Computed values

Within PBEsol, V<sub>Ti</sub>-mediated Ta<sub>Ti</sub> diffusion in δ-titanium(III) nitride (path: the lowest for long-range travel) (remark: a rival form or path lies close; not checked against measurements) is found to have a migration barrier at a hydrostatic volumetric strain of -1.5% of 5.210 eV, a migration barrier at a hydrostatic volumetric strain of +1.5% of 4.856 eV, a diffusion barrier with +2% equibiaxial strain applied in the (001) plane (most favourable orientation) of 4.274 eV, a minimum hopping barrier among orientations at ε = -1% under uniaxial stress σ ∥ [100] of 4.924 eV and a minimum hopping barrier among orientations at ε = +1% under uniaxial stress σ ∥ [100] of 4.877 eV.

Within r2SCAN, diffusion of interstitial Cu in beta-gallium sesquioxide (path: the lowest for long-range travel along one line, charge +1) (remark: not checked against measurements) is found to have a migration barrier at a hydrostatic volumetric strain of -1.5% of 0.197 eV, a migration barrier at a hydrostatic volumetric strain of +1.5% of 0.210 eV, a migration energy at -2% biaxial strain in the (001) plane of 0.188 eV, a migration energy at +2% biaxial strain in the (001) plane of 0.220 eV, a migration energy at -1% strain under uniaxial stress along [100] of 0.205 eV and a migration energy at +1% strain under uniaxial stress along [100] of 0.200 eV.

Within r2SCAN, diffusion of interstitial Cu in rhombohedral perovskite lanthanum aluminium oxide (path: the lowest for long-range travel, charge +1) (remark: rough, as the host's stress is far from linear; a rival form or path lies close; an unconfirmed saddle; not checked against measurements) is found to have a migration barrier at a hydrostatic volumetric strain of -1.5% of 1.214 eV, a migration barrier at a hydrostatic volumetric strain of +1.5% of 1.074 eV and a migration energy at +2% biaxial strain in the (001) plane of 0.953 eV.

Diffusion of interstitial Ti in HfO<sub>2</sub> (hafnium(IV) oxide) in Pca2<sub>1</sub> (path: the lowest for long-range travel along one line, charge +4) was studied in r2SCAN (remark: not checked against measurements), where its migration barrier at a hydrostatic volumetric strain of -1.5% equals 2.562 eV, its migration barrier at a hydrostatic volumetric strain of +1.5% equals 2.711 eV, its migration energy at +2% biaxial strain in the (001) plane equals 2.878 eV, its migration energy at -1% strain under uniaxial stress along [100] equals 2.576 eV and its migration energy at +1% strain under uniaxial stress along [100] equals 2.717 eV.

Diffusion of interstitial Na in anatase (titanium(IV) oxide) (path: the lowest for long-range travel, charge +1) was studied in r2SCAN (remark: not checked against measurements), where its migration barrier at a hydrostatic volumetric strain of -1.5% equals 0.580 eV, its migration barrier at a hydrostatic volumetric strain of +1.5% equals 0.469 eV, its migration energy at -2% biaxial strain in the (001) plane equals 0.461 eV, its migration energy at +2% biaxial strain in the (001) plane equals 0.642 eV, its minimum hopping barrier among orientations at ε = -1% under uniaxial stress σ ∥ [100] equals 0.481 eV and its minimum hopping barrier among orientations at ε = +1% under uniaxial stress σ ∥ [100] equals 0.518 eV.

Co migration by the vacancy mechanism in Cu in Fm-3m (path: the lowest for long-range travel, on Cu's site, paired with a vacancy of Cu) was studied in PBEsol (remark: a rival form or path lies close; this method missed its lab check), where its migration barrier at a hydrostatic volumetric strain of -1.5% equals 1.141 eV, its migration barrier at a hydrostatic volumetric strain of +1.5% equals 1.075 eV, its diffusion barrier with -2% equibiaxial strain applied in the (111) plane (most favourable orientation) equals 1.163 eV, its diffusion barrier with +2% equibiaxial strain applied in the (111) plane (most favourable orientation) equals 1.033 eV, its minimum hopping barrier among orientations at ε = -1% under uniaxial stress σ ∥ [100] equals 1.077 eV and its minimum hopping barrier among orientations at ε = +1% under uniaxial stress σ ∥ [100] equals 1.040 eV.

Within r2SCAN, Zr migration by the interstitial mechanism in BN in F-43m (path: the lowest for long-range travel, charge +2) (remark: not checked against measurements) is found to have a migration barrier at a hydrostatic volumetric strain of -1.5% of 3.670 eV, a migration barrier at a hydrostatic volumetric strain of +1.5% of 3.782 eV, a diffusion barrier with -2% equibiaxial strain applied in the (001) plane (most favourable orientation) of 4.030 eV, a diffusion barrier with +2% equibiaxial strain applied in the (001) plane (most favourable orientation) of 3.936 eV, a minimum hopping barrier among orientations at ε = -1% under uniaxial stress σ ∥ [110] of 3.852 eV and a minimum hopping barrier among orientations at ε = +1% under uniaxial stress σ ∥ [110] of 3.710 eV.

Within r2SCAN, diffusion of interstitial Sn in 2H-aluminium nitride (path: the lowest for long-range travel within one plane, charge 0) (remark: depends on the cell's size; a rival form or path lies close; not checked against measurements) is found to have a migration barrier at a hydrostatic volumetric strain of -1.5% of 1.364 eV, a migration barrier at a hydrostatic volumetric strain of +1.5% of 1.337 eV, a migration energy at -2% biaxial strain in the (001) plane of 0.805 eV, a migration energy at +2% biaxial strain in the (001) plane of 1.726 eV, a minimum hopping barrier among orientations at ε = -1% under uniaxial stress σ ∥ [100] of 1.315 eV and a minimum hopping barrier among orientations at ε = +1% under uniaxial stress σ ∥ [100] of 1.426 eV.